Task: estimate the LDA result for FeCo4Ni2 (R3m, no. 160) (remark: doubtful: it includes the strain energy of another functional's geometry).
Answer: formation energy 0.04 eV/atom

Q: What does HSE give for Sr2Te5Se (Cmm2)?
A: The formation energy is -0.90 eV/atom.

Q: What does LDA give for Mg2CdHf3N6 (P31m, no. 157) (remark: doubtful: it includes the strain energy of another functional's geometry)?
A: The formation energy is -1.54 eV/atom.

Q: What does SevenNet-0 (machine-learned potential) give for AgTlGeF6 (P312)?
A: The formation energy is -2.03 eV/atom.

Task: estimate the PET-MAD-S 1.6 (machine-learned potential) result for La5AuSn2 (Pbam).
Answer: formation energy -0.79 eV/atom

Task: estimate the r²SCAN result for BaSrCdHg3 (R3m, no. 160).
Answer: formation energy -0.41 eV/atom

Task: estimate the BEEF-vdW result for Pd2NiTe2 (Ibam, no. 72) (remark: doubtful: it includes the strain energy of another functional's geometry).
Answer: formation energy -0.28 eV/atom

Task: estimate the r2SCAN+rVV10 result for α-nickel(II) molybdate.
Answer: formation energy -1.86 eV/atom
In the lab, it shows a formation enthalpy of -251.3 kcal/mol (298 K).

Q: What does r2SCAN+SOC give for TaMoS3Te (P2/m) (remark: doubtful: it includes the strain energy of another functional's geometry)?
A: The formation energy is -0.88 eV/atom.

Task: estimate the MS-PBEl result for Hg3S2Te (Cc, no. 9) (remark: doubtful: it includes the strain energy of another functional's geometry).
Answer: formation energy -0.11 eV/atom

Task: estimate the r²SCAN result for Ca4MnHgO6 (C2/m, no. 12).
Answer: formation energy -2.51 eV/atom

Task: estimate the PET-OMAD-S+D3(BJ) (machine-learned potential) result for ZrSnSe4 (P2_1/m, no. 11).
Answer: formation energy -0.81 eV/atom

Q: What does SOGGA give for Ba3SiI2 (Fddd, no. 70) (remark: doubtful: it includes the strain energy of another functional's geometry)?
A: The formation energy is -1.21 eV/atom.

Q: What does MACE-MPA-0 (machine-learned potential) give for AuAg4Sn (Amm2, no. 38)?
A: The formation energy is -0.01 eV/atom.

Task: estimate the r2SCAN+SOC result for Sc5MoN6 (C2/m) (remark: doubtful: it includes the strain energy of another functional's geometry).
Answer: formation energy -1.90 eV/atom

Task: estimate the r²SCAN result for Ti8Co3Ni (C2/m, no. 12).
Answer: formation energy -0.28 eV/atom

Q: What does MS0 give for HfInSe2 (R3m, no. 160) (remark: doubtful: it includes the strain energy of another functional's geometry)?
A: The formation energy is -0.90 eV/atom.

Q: What does r²SCAN give for Fe2Co3Ni3B4 (Amm2, no. 38) (remark: doubtful: it includes the strain energy of another functional's geometry)?
A: The formation energy is -0.21 eV/atom.

Task: estimate the LDA result for Si4CGe3 (Cm) (remark: doubtful: it includes the strain energy of another functional's geometry).
Answer: formation energy 0.24 eV/atom

Q: What does HSE give for Au4In (I4/m, no. 87) (remark: doubtful: it includes the strain energy of another functional's geometry)?
A: The formation energy is -0.12 eV/atom.

Task: estimate the HSE result for MgHg2Te3 (Imm2, no. 44).
Answer: formation energy -0.52 eV/atom

Q: What does SCAN give for ordered CoAl1.5Ga0.5 (Pn-3m, no. 224) (remark: doubtful: it includes the strain energy of another functional's geometry)?
A: The formation energy is -0.26 eV/atom.

Task: estimate the GGA-PBEsol result for YbZnSn (P63mc).
Answer: formation energy -0.57 eV/atom

Task: estimate the HSE result for ordered Sn0.75Si0.25O2 (C222, no. 21) (remark: doubtful: it includes the strain energy of another functional's geometry).
Answer: formation energy -1.80 eV/atom

Task: estimate the GGA-PBEsol result for Ru6Cu2IrCo6 (Cm) (remark: not the ground state).
Answer: formation energy 0.21 eV/atom

Task: estimate the HSE result for Au2In2SnBi (R3m, no. 160) (remark: doubtful: it includes the strain energy of another functional's geometry).
Answer: formation energy -0.14 eV/atom

Q: What does SevenNet-l3i5+D3(BJ) (machine-learned potential) give for an isolated sheet of MgB2F8 (C2/m, no. 12) (1 layer)?
A: The formation energy is -3.08 eV/atom.

Task: estimate the r2SCAN+rVV10 result for Zr2CoNiGe2 (Pmc21).
Answer: formation energy -0.76 eV/atom

Q: What does GGA-PBEsol give for ordered Ta0.5Nb0.5Mo (Cmm2, no. 35)?
A: The formation energy is -0.07 eV/atom.

Task: estimate the MS0 result for ordered YGa1.5Al1.5 (R-3m, no. 166) (remark: doubtful: it includes the strain energy of another functional's geometry).
Answer: formation energy -0.51 eV/atom

Task: estimate the SevenNet-0 (machine-learned potential) result for Y3ScAl4O12 (Pm, no. 6).
Answer: formation energy -3.32 eV/atom

Task: estimate the GGA-PBEsol result for iridium diphosphide (P2_1/c, no. 14).
Answer: formation energy -0.80 eV/atom